First-principles data

At the the study of doping limits (r²SCAN+rVV10, against HSE06's band edges) level, TlGe3SbTe5 [R3m] shows a n-type doping limit below the conduction-band bottom of 0.589 eV and a p-type doping limit above the valence-band top of -0.17 eV.
At the the study of doping limits (r²SCAN, against HSE06's band edges) level, rock-salt magnesium monosulfide shows a n-type doping limit below the conduction-band bottom of 0.10 eV and a p-type doping limit above the valence-band top of 0.03 eV.
At the the study of doping limits (r²SCAN+rVV10, against HSE06's band edges) level, gallium monoarsenide (GaAs) shows a n-type doping limit below the conduction-band bottom of -0.22 eV, a p-type doping limit above the valence-band top of -0.94 eV and a lower doping limit of -0.94 eV.
At the the study of doping limits (r²SCAN, against HSE06's band edges) level, ordered Cd₀.₅Zn₀.₅Se [P4̄m2] shows a n-type doping limit below the conduction-band bottom of -0.59 eV and a p-type doping limit above the valence-band top of -0.26 eV.
According to the study of doping limits (r²SCAN, against HSE06's band edges), BT2 (BaTi₂O₅) [C2] has a n-type doping limit below the conduction-band bottom of -0.30 eV and a p-type doping limit above the valence-band top of 1.43 eV.
According to the study of doping limits (r²SCAN, against HSE06's band edges), orthorhombic magnesium germanium nitride has a n-type doping limit below the conduction-band bottom of 0.73 eV, a p-type doping limit above the valence-band top of 1.15 eV and a lower doping limit of 0.73 eV.
At the the study of doping limits (r²SCAN, against HSE06's band edges) level, ordered Sr₀.₈Ca₀.₂O [I4/m] shows a n-type doping limit below the conduction-band bottom of 0.01 eV and a p-type doping limit above the valence-band top of 0.32 eV.
At the the study of doping limits (r²SCAN, against HSE06's band edges) level, ordered Mg₀.₇₅Zn₀.₂₅S [P4̄3m] shows a n-type doping limit below the conduction-band bottom of 0.00 eV and a p-type doping limit above the valence-band top of 0.40 eV.
According to the study of doping limits (r²SCAN, against HSE06's band edges), ordered Sr₀.₅Ca₀.₅O [R3̄m] has a n-type doping limit below the conduction-band bottom of -0.05 eV and a p-type doping limit above the valence-band top of 0.11 eV.
According to the study of doping limits (r²SCAN+rVV10, against HSE06's band edges), dicalcium germanide (Ca₂Ge) [Pnma] has a n-type doping limit below the conduction-band bottom of -0.61 eV and a p-type doping limit above the valence-band top of -0.72 eV.
According to the study of doping limits (r²SCAN, against HSE06's band edges), Ca₄ZrN₄ [P1̄] has a n-type doping limit below the conduction-band bottom of -0.39 eV and a p-type doping limit above the valence-band top of 0.78 eV.
According to the study of doping limits (r²SCAN, against HSE06's band edges), ordered Sn₀.₂₅Ge₀.₅Si₀.₂₅ [I4̄2d] has a n-type doping limit below the conduction-band bottom of -0.33 eV, a p-type doping limit above the valence-band top of -1.38 eV and a lower doping limit of -1.38 eV.
At the the study of doping limits (r²SCAN, against HSE06's band edges) level, CdAlSbS [R3m] shows a n-type doping limit below the conduction-band bottom of -0.02 eV and a p-type doping limit above the valence-band top of 0.17 eV.
According to the study of doping limits (r²SCAN, against HSE06's band edges), magnesium thioindate (MgIn₂S₄) [Fd3̄m] has a n-type doping limit below the conduction-band bottom of 0.22 eV, a p-type doping limit above the valence-band top of 1.29 eV and a lower doping limit of 0.22 eV.
According to the study of doping limits (r²SCAN+rVV10, against HSE06's band edges), Sr₂SnSe₄ [Ama2] has a n-type doping limit below the conduction-band bottom of 0.96 eV, a p-type doping limit above the valence-band top of 0.69 eV and a higher doping limit of 0.96 eV.
At the the study of doping limits (r²SCAN+rVV10, against HSE06's band edges) level, Cu₂HgSiS₄ [Pmn2₁] shows a n-type doping limit below the conduction-band bottom of 0.74 eV and a p-type doping limit above the valence-band top of 0.14 eV.
At the the study of doping limits (r²SCAN+rVV10, against HSE06's band edges) level, bismuth sulphide (Bi₂S₃) [Pnma] shows a n-type doping limit below the conduction-band bottom of 0.06 eV, a p-type doping limit above the valence-band top of 0.53 eV and a higher doping limit of 0.53 eV.
According to the study of doping limits (r²SCAN, against HSE06's band edges), o-MgB₁₂C₂ has a n-type doping limit below the conduction-band bottom of 0.59 eV and a p-type doping limit above the valence-band top of -0.01 eV.
At the the study of doping limits (r²SCAN, against HSE06's band edges) level, α-B2O3 [P3121] shows a n-type doping limit below the conduction-band bottom of 1.61 eV and a p-type doping limit above the valence-band top of 1.03 eV.
According to the study of doping limits (r²SCAN, against HSE06's band edges), Zn2BeO3 [Imm2] has a n-type doping limit below the conduction-band bottom of -0.80 eV, a p-type doping limit above the valence-band top of 0.35 eV and a lower doping limit of -0.80 eV.
At the the study of doping limits (r²SCAN, against HSE06's band edges) level, rock-salt strontium monoselenide [Fm3̄m] shows a n-type doping limit below the conduction-band bottom of -1.32 eV and a p-type doping limit above the valence-band top of -0.50 eV.
According to the study of doping limits (r²SCAN, against HSE06's band edges), HgP₂ [P4₃2₁2] has a n-type doping limit below the conduction-band bottom of 0.38 eV and a p-type doping limit above the valence-band top of -0.27 eV.
According to the study of doping limits (r²SCAN, against HSE06's band edges), KCd₂Zn₂P₃ [R3̄m] has a n-type doping limit below the conduction-band bottom of 0.35 eV and a p-type doping limit above the valence-band top of -0.36 eV.
According to the study of doping limits (r²SCAN, against HSE06's band edges), Al2C [P63/mmc] has a n-type doping limit below the conduction-band bottom of -1.22 eV and a p-type doping limit above the valence-band top of -0.08 eV.
According to the study of doping limits (r²SCAN, against HSE06's band edges), MgGa₂SiN₄ [I4̄2m] has a n-type doping limit below the conduction-band bottom of 0.40 eV and a p-type doping limit above the valence-band top of 1.71 eV.
According to the study of doping limits (r²SCAN, against HSE06's band edges), antifluorite rubidium(I) oxide has a n-type doping limit below the conduction-band bottom of 0.54 eV.
According to the study of doping limits (r²SCAN+rVV10, against HSE06's band edges), PbLa2S4 [I-42d] has a n-type doping limit below the conduction-band bottom of 0.89 eV and a p-type doping limit above the valence-band top of 1.45 eV.
According to the study of doping limits (r²SCAN+rVV10, against HSE06's band edges), chalcopyrite MgSnAs2 [I-42d] has a n-type doping limit below the conduction-band bottom of -0.20 eV and a p-type doping limit above the valence-band top of 0.36 eV.
At the the study of doping limits (r²SCAN, against HSE06's band edges) level, ordered In₀.₂₅Ga₁.₇₅O₃ [P1̄] shows a n-type doping limit below the conduction-band bottom of -1.02 eV, a p-type doping limit above the valence-band top of 0.89 eV and a lower doping limit of -1.02 eV.
According to the study of doping limits (r²SCAN, against HSE06's band edges), Cd4ZnTe5 [R3m] has a n-type doping limit below the conduction-band bottom of -0.24 eV and a p-type doping limit above the valence-band top of -0.27 eV.
According to the study of doping limits (r²SCAN+rVV10, against HSE06's band edges), AgZn₂InTe₄ [I4̄2m] has a n-type doping limit below the conduction-band bottom of 0.56 eV, a p-type doping limit above the valence-band top of 0.25 eV and a higher doping limit of 0.56 eV.
According to the study of doping limits (r²SCAN, against HSE06's band edges), Cu₂BeGeTe₄ [I4̄] has a n-type doping limit below the conduction-band bottom of 0.20 eV and a p-type doping limit above the valence-band top of -0.15 eV.